DFT results

BaSi6 (Cmcm) by PBE+D3 => density of states within about 0.4 eV of the Fermi level 0.304 states/eV per atom